Formula & Symmetry & Case & Theory & Remark & Result \\
\hline
RuOs$_2$Pd$_4$ & C2/m & - & LDA & - & electronic DOS in a window of about ±0.4 eV centered on the Fermi energy 1.065 states/eV per atom \\
Hf$_3$TaSe$_8$ & - & two-dimensional crystal & PBEsol & - & electronic DOS in a window of about ±0.4 eV centered on the Fermi energy 0.301 states/eV per atom \\
Zr$_4$ZnGaC$_2$(11$\bar{2}$0) surface & P$\bar{6}$m2 & 6.6 Å thick & PBEsol & - & surface energy σ 1.93 J/m² \\
SnGe4Se4Te & R3m & (11-20) surface, 4.0 Å film & r2SCAN & - & calculated direct gap E$_g$,dir 1.176 eV \\
La$_3$Ru$_2$Zn$_9$ & C2/m & neutral interstitial La (La$_{i}$), 28-atom supercell, referenced to the pure elements & r2SCAN & - & formation enthalpy 2.02 eV \\
Nb2CSe2 & C2/m & - & LDA & - & electronic DOS in a window of about ±0.4 eV centered on the Fermi energy 0.258 states/eV per atom \\
MnHfF6 & Fm-3m & neutral F vacancy, 32-atom cell, from the pure elements & PBEsol & - & formation enthalpy 6.18 eV \\
Ta$_2$RuAl$_3$ & P6$_3$/mmc & neutral Ru vacancy (V$_{Ru}$), 36 atoms per supercell & r2SCAN+D3(BJ)-ATM & - & electronic DOS in a window of about ±0.4 eV centered on the Fermi energy 0.605 states/eV per atom \\
orthorhombic MgSnN$_2$(100) surface & - & 5.9 Å thick & PBEsol & - & EA 4.41 eV \\
NbW$_2$Mo & Fm$\bar{3}$m & Ta-for-Nb substitution (Ta$_{Nb}$), doped with 12.5% tantalum & PBEsol & - & electronic DOS in a window of about ±0.4 eV centered on the Fermi energy 0.476 states/eV per atom \\
Ca$_3$IrSn$_3$ & C2/m & - & r2SCAN & - & electronic DOS in a window of about ±0.4 eV centered on the Fermi energy 0.401 states/eV per atom \\
NiSn & - & (11$\bar{2}$0)-oriented film, around 14 angstroms thick, outermost tin swapped out for aluminum & PBEsol & - & mean nearest-neighbor separation 2.472 Å; vertical distance between the top and bottom atoms 11.63 Å; minimum distance d$_{min}$ from a substitution site to any atom in the rest of the slab 2.368 Å \\
Sc$_6$Au$_5$Ag(010) surface & Cmmm & 7.2 Å thick & r2SCAN+SOC & doubtful: it includes the strain energy of another functional's geometry & surface energy σ 1.24 J/m² \\
Pb$_5$SnS$_5$Se & Pm & neutral antisite Se on the S sublattice (Se$_{S}$) (site 5 of 5), 24-atom supercell, referenced to the pure elements & r2SCAN+rVV10 & - & formation enthalpy 0.15 eV \\
Mg14InGa & P4/mmm & neutral N interstitial, 64-atom cell, from the pure elements & MACE-MPA-0 (machine-learned potential) & - & formation enthalpy -1.24 eV \\
HT-TiPtGe(001) surface & Pnma & 3.7 Å thick & r2SCAN & - & mean nearest-neighbor separation 2.549 Å; film thickness measured between the outermost atomic centers 2.462 Å; min. internuclear distance 2.511 Å \\
GaAl$_7$N$_7$As & Pm & Sc-for-Al substitution (Sc$_{Al}$) (site 1 of 7), 1 out of 14 & r2SCANh & - & calculated largest E$_g$ near the Fermi energy 0.783 eV; calculated energy separation between the highest filled and lowest empty states 0.783 eV \\
Fr$_4$OCl$_2$ & I4/mmm & F-for-O substitution (F$_{O}$), 1 out of 5 & HSE06 & doubtful & net spin magnetic moment per cell 0.999 μ_B \\
Pd$_8$CuIn$_2$ & C2/m & - & PBEsol & without LO-TO splitting & highest Γ-point phonon frequency 210 cm^-1 \\
LaHfAu2Ga2 & Amm2 & - & HISS & - & electronic DOS in a window of about ±0.4 eV centered on the Fermi energy 0.509 states/eV per atom \\
PrC3O6H3 & R3m, No. 160 & - & PBEsol & - & maximum spin magnetic moment on a single atom 1.912 μ_B \\
MgV$_4$AlC$_2$(11$\bar{2}$0) surface & P$\bar{6}$m2 & 7.3 Å thick & PET-OMat-S (machine-learned potential) & - & surface energy σ 2.52 J/m² \\
ZrTi$_2$N$_3$ & P$\bar{3}$m1 & C-for-N substitution (C$_{N}$) (site 4 of 4), 1 out of 24 & r2SCAN & - & substitution energy E$_{sub}$ 1.73 eV \\
MoPd$_8$(110) surface & I4/mmm & 11.6 Å thick & TM & - & workfunction 4.87 eV \\